K2Ga2As2O7 (R-3m) | DFT-r2SCAN | maximum zone-center phonon frequency without the nonanalytic correction: 977 cm^-1 | ν (strongest IR line): 643 cm^-1 | fraction of the total IR intensity in the strongest line: 60 % | integrated molar absorption coefficient of the strongest IR line: 4032 km/mol per formula unit | volume-normalized sum of all IR mode intensities: 29.55 km/mol per Å³
SrMgF4 (strontium magnesium tetrafluoride) (Cmc21) | DFT-r2SCAN | ΔE_f: -4.02 eV atom⁻¹
Pb3Ba (Pm-3m) | DFT-r2SCAN | D_calc: 9.45 g cm⁻³ | E_hull (compound itself excluded from the hull): 29 meV atom⁻¹ | cohesion energy: 3.09 eV atom⁻¹ | density of states at the Fermi energy: 0.22 per eV per atom; vs measured: Pb3Ba (Mg3In type, R-3m): density = 9.62 g/cm³ (single crystal, X-ray density, single-crystal X-ray diffraction)
PbCaBr4 (P21212) | DFT-r2SCAN | lightest principal electron mass: 1.40 m_0 | effective electron mass m_n* in the direction of largest mass: 6.26 m_0 | conduction-band density of states effective mass: 9.50 m_0 | vertical energy gap from the conduction band edge to the next band up: 0.21 eV | minimum CB to CB+1 separation ΔE_min around the CBM: 0.00 eV | smallest principal effective mass of holes: 0.77 m_0
In2CuCa (Cmcm) | r²SCAN+rVV10 | bandwidth of hyperbolic dispersion: 0.00 eV | chroma: 3 | perceptual lightness L*: 81 | redness (a*): -3 | b* (yellowness/blueness): 0.00 | minimum plasma frequency over polarization directions: 4.20 eV
LaZnSbO (P4/nmm) | r²SCAN+rVV10 | D_calc: 6.72 g cm⁻³ | E_hull (compound itself excluded from the hull): -73 meV atom⁻¹ | cohesion energy: 4.84 eV atom⁻¹
GaCoLa2O6 (R-3), temperature: 300 | Boltzmann equation in PET-OMat, on a structure that the potential relaxed and DFT didn't | mean lattice thermal conductivity κ_L at 300 K (BTE, machine learning potential): 2.18 W m-1 K-1 | phonon thermal conductivity in the direction of highest conductivity at 300 K from Boltzmann transport calculations with an ML potential: 2.36 W m-1 K-1 | lattice thermal conductivity along the least conductive direction at 300 K (BTE, machine-learned potential): 2.08 W m-1 K-1 | max-to-min anisotropy ratio of the phonon thermal conductivity at 300 K from BTE calculations with a machine-learned force field: 1.13 | mean lattice contribution to the thermal conductivity at 300 K with all elements monoisotopic (Boltzmann equation, machine-learnt potential): 2.18 W m-1 K-1 | average fractional linewidth Γ/ω at T = 300 K from the phonon BTE with an ML potential: 4.4 %
La3CuCl3 (Pm-3m) | r²SCAN+rVV10 | ΔE_f: -1.69 eV atom⁻¹
K4Ca3(CO3)5 (P-62m) | DFT-r2SCAN | E_hull (compound itself excluded from the hull): 31 meV atom⁻¹
Li2BeF4 (lithium tetrafluoroberyllate) (Pnma) | DFT-r2SCAN | ΔE_f: -3.30 eV atom⁻¹; vs measured: Li2BeF4 (R-3): formation enthalpy = -2274 kJ/mol (298 K)
rhombohedral dichromium triselenide (R-3) | r²SCAN+rVV10 | net magnetic moment μ: 1.20 Bohr magnetons per atom
AlMo2Nb (P42/mmc), wavelength: 633, thickness: 10 | PBEsol, from the optical spectrum | Drude plasma frequency: 3.18 eV
Bi2Si2O7 (C2/m) | BEEF-vdW | calculated E_gap: 2.44 eV
Sn3Ba (P63/mmc) | phonons alone in PBEsol, at 300 K | electron mean free path at 300 K: 6.2 nm
Pt2BaB2 (Cmcm) | DFT-r2SCAN | volume per atom: 19.8 Å^3/atom
RaSr2Ca (Fm-3m) | DFT-PBEsol | electron-phonon-coupling-weighted log-average phonon energy: 4.2 meV | λ⟨ω²⟩: 8 meV²
cubic thallium manganese trichloride | r²SCAN+rVV10 | electron effective mass m*: 1.25 m_0
TlK2Sb (Fm-3m) | DFT-HSE06 | high-frequency dielectric constant: 20.04 | lowest optical phonon frequency at Γ: -30 cm^-1 | maximum zone-center phonon frequency with LO-TO splitting: 129 cm^-1
Be2Mg2As3 (R-3m) | DFT-r2SCAN | line resistivity at 8 nm linewidth and 300 K (square cross-section, r2SCAN): 61.1 μΩ·cm
La2CBr (P-3m1) | r²SCAN, from the Fermi surface | mean intraband plasma frequency: 2.33 eV
Ti2CaSrO6 (Pbcm) | r²SCAN+rVV10 | volume per atom: 11.5 Å^3/atom
CdRh2H2 (I4/mmm) | DFT-r2SCAN | net magnetic moment μ: 0.00 Bohr magnetons per atom
ZrSeO3F2 (Pnma) | DFT-r2SCAN | ΔE_f: -2.59 eV atom⁻¹
SnSbPTe (R3m) | a learned potential, which relaxed it where DFT didn't | MLIP-optimized volume: 26.69 Å^3/atom | MLIP formation energy of the MLIP-relaxed structure: -0.066 eV atom⁻¹ | MLIP E_hull (MLIP-relaxed structure): 90 meV atom⁻¹